{"formula": "Ru(0001) deposited on AlPO₄(10−12)", "xc": "r²SCAN+rVV10 with HSE06 band edges", "Schottky barrier to the conduction band [eV]": 2.99}
{"formula": "monolayer BiOI on TiSe2", "xc": "r²SCAN+rVV10 with HSE06 band edges", "remark": "this method failed a lab check: a barrier's change between two contacts, against spectra", "Schottky barrier to the conduction band [eV]": 0.537}
{"formula": "Ti/InGaAs₂(110) interface", "xc": "r²SCAN with HSE06 band edges", "remark": "this method failed a lab check: a barrier's change between two contacts on one III–V crystal; this method failed a lab check: a barrier's change between two nitrides or other such compounds on Si or Ge", "Schottky barrier to the conduction band [eV]": -0.23, "Schottky barrier to the valence band [eV]": 0.75}
{"formula": "monolayer BiOBr on Au(100)", "xc": "r²SCAN+rVV10 with HSE06 band edges", "remark": "this method failed a lab check: a barrier's change between two contacts, against spectra", "Schottky barrier to the conduction band [eV]": -0.299}
{"formula": "Fm-3m TbTe(100) on 4H SiC(0001)A", "xc": "r²SCAN+rVV10 with HSE06 band edges", "remark": "this method failed a lab check: a barrier's change between two metals on one substrate; 4f levels left out", "Schottky barrier to the conduction band [eV]": 1.47, "Schottky barrier to the valence band [eV]": 1.67}
{"formula": "Bi(0001) deposited on LiTaO₃(11−20)", "xc": "r²SCAN+rVV10 with HSE06 band edges", "Schottky barrier to the conduction band [eV]": 1.74}
{"formula": "Ru(0001) deposited on α-silicon nitride-structured Si₃N₄(10−10)", "xc": "r²SCAN+rVV10 with HSE06 band edges", "Schottky barrier to the conduction band [eV]": 4.19}
{"formula": "Im-3m Fe(110) on R3c BiFeO3(11-20)", "xc": "r²SCAN+rVV10 with HSE06 band edges", "remark": "this method failed a lab check: a barrier's change between two metals on one substrate", "Schottky barrier to the conduction band [eV]": 0.96, "Schottky barrier to the valence band [eV]": 2.42}
{"formula": "Ti₀.₇Ta₀.₃O₂.₁₅/GaN", "xc": "r²SCAN with hybrid band edges", "remark": "a learned potential made the glass; this method failed a lab check: barrier for electrons", "electron injection barrier [eV]": 0.794}
{"formula": "1L-BiOI supported on Re(0001)", "xc": "r²SCAN+rVV10 with HSE06 band edges", "remark": "this method failed a lab check: a barrier's change between two contacts, against spectra", "Schottky barrier to the conduction band [eV]": -0.721}
{"formula": "1L-BiOBr supported on W(110)", "xc": "r²SCAN+rVV10 with HSE06 band edges", "remark": "this method failed a lab check: a barrier's change between two contacts, against spectra", "Schottky barrier to the conduction band [eV]": -0.648}
{"formula": "Al₀.₈Zn₀.₂O₁.₄/4H-SiC", "xc": "r²SCAN with hybrid band edges", "remark": "a learned potential made the glass; this method failed a lab check: barrier for electrons", "electron injection barrier [eV]": 0.283}
{"formula": "Cmcm ZrSi2(001) on R3c LiNbO3(11-20)", "xc": "r²SCAN+rVV10 with HSE06 band edges", "remark": "this method failed a lab check: a barrier's change between two metals on one substrate", "Schottky barrier to the conduction band [eV]": 0.54, "Schottky barrier to the valence band [eV]": 4.44}
{"formula": "hexagonal CuS(0001)/orthorhombic InGaN₂(010) [wurtzite (10-10)]", "xc": "r²SCAN+rVV10 with HSE06 band edges", "remark": "this method failed a lab check: a barrier's change between two metals on one substrate", "Schottky barrier to the conduction band [eV]": 0.45, "Schottky barrier to the valence band [eV]": 1.15}
{"formula": "tetragonal NbAs(001)/orthorhombic SrGd₂O₄(001)", "xc": "r²SCAN+rVV10 with HSE06 band edges", "remark": "this method failed a lab check: a barrier's change between two metals on one substrate; 4f levels left out", "Schottky barrier to the conduction band [eV]": 2.52, "Schottky barrier to the valence band [eV]": 2.57}
{"formula": "1L-Bi₂Se₃ supported on Td-MoTe₂", "xc": "r²SCAN+rVV10 with HSE06 band edges", "remark": "this method failed a lab check: a barrier's change between two contacts, against spectra", "Schottky barrier to the conduction band [eV]": -0.533}
{"formula": "Ta/Ga₂AsSb(001) interface", "xc": "r²SCAN with HSE06 band edges", "remark": "this method failed a lab check: a barrier's change between two contacts on one III–V crystal; this method failed a lab check: a barrier's change between two nitrides or other such compounds on Si or Ge", "Schottky barrier to the conduction band [eV]": 0.22, "Schottky barrier to the valence band [eV]": 0.19}
{"formula": "monolayer BiOI on Cr(100)", "xc": "r²SCAN+rVV10 with HSE06 band edges", "remark": "this method failed a lab check: a barrier's change between two contacts, against spectra", "Schottky barrier to the conduction band [eV]": -0.789}
{"formula": "orthorhombic Ni₂Ge(101)/cubic PbSe(111)", "xc": "r²SCAN+rVV10 with HSE06 band edges", "remark": "this method failed a lab check: a barrier's change between two metals on one substrate", "Schottky barrier to the conduction band [eV]": -0.08}
{"formula": "Pb(111) on Pb-ended PbTiO3(100) (tetragonal perovskite structure)", "xc": "r²SCAN+rVV10 with HSE06 band edges", "Schottky barrier to the conduction band [eV]": 1.15}
{"formula": "1L-BiOI supported on Pd(110)", "xc": "r²SCAN+rVV10 with HSE06 band edges", "remark": "this method failed a lab check: a barrier's change between two contacts, against spectra", "Schottky barrier to the conduction band [eV]": -0.287}
{"formula": "1L-PbI₂ supported on ZrC(100)", "xc": "r²SCAN+rVV10 with HSE06 band edges", "remark": "this method failed a lab check: a barrier's change between two contacts, against spectra", "Schottky barrier to the conduction band [eV]": -0.46}
{"formula": "Li on CdZnTe2(001)", "xc": "r²SCAN with HSE06 band edges", "remark": "this method failed a lab check: a barrier's change between two contacts on one III–V crystal; this method failed a lab check: a barrier's change between two nitrides or other such compounds on Si or Ge", "Schottky barrier to the conduction band [eV]": -0.37}
{"formula": "cubic Sc₃InN(111)/rhombohedral Ge₄As₂Te₇(0001)", "xc": "r²SCAN+rVV10 with HSE06 band edges", "remark": "this method failed a lab check: a barrier's change between two metals on one substrate", "Schottky barrier to the conduction band [eV]": -0.06}
{"formula": "tetragonal Fe₂B(101)/orthorhombic TlI(010)", "xc": "r²SCAN+rVV10 with HSE06 band edges", "remark": "this method failed a lab check: a barrier's change between two metals on one substrate", "Schottky barrier to the conduction band [eV]": 0.53}
{"formula": "Cu(111) deposited on AlPO₄(10−12)", "xc": "r²SCAN+rVV10 with HSE06 band edges", "Schottky barrier to the conduction band [eV]": 3.16}
{"formula": "InP₃/Ga₂AsP(001) interface", "xc": "r²SCAN with HSE06 band edges", "remark": "this method failed its lab check", "Schottky barrier to the conduction band [eV]": 1.36, "Schottky barrier to the valence band [eV]": 0.45}
{"formula": "TiAl on InGaAs2(110)", "xc": "r²SCAN with HSE06 band edges", "remark": "this method failed a lab check: a barrier's change between two contacts on one III–V crystal; this method failed a lab check: a barrier's change between two nitrides or other such compounds on Si or Ge", "Schottky barrier to the conduction band [eV]": -0.10}
{"formula": "Ba₀.₇Al₀.₃O₁.₁₅/4H-SiC", "xc": "r²SCAN with hybrid band edges", "remark": "a learned potential made the glass; this method failed a lab check: barrier for electrons", "electron injection barrier [eV]": 0.579}
{"formula": "MAX-phase Zr₂InN(0001)/orthorhombic Bi₂SiO₅(100)", "xc": "r²SCAN+rVV10 with HSE06 band edges", "remark": "this method failed a lab check: a barrier's change between two metals on one substrate", "Schottky barrier to the conduction band [eV]": 1.22}
{"formula": "trigonal Sb₂Te(0001)/rhombohedral GeTe(11-20)", "xc": "r²SCAN+rVV10 with HSE06 band edges", "remark": "this method failed a lab check: a barrier's change between two metals on one substrate", "Schottky barrier to the conduction band [eV]": 0.27, "Schottky barrier to the valence band [eV]": 0.33}
{"formula": "Ru/CdZnTe₂(001) interface", "xc": "r²SCAN with HSE06 band edges", "remark": "this method failed a lab check: a barrier's change between two contacts on one III–V crystal; this method failed a lab check: a barrier's change between two nitrides or other such compounds on Si or Ge", "Schottky barrier to the conduction band [eV]": 0.96, "Schottky barrier to the valence band [eV]": 0.51}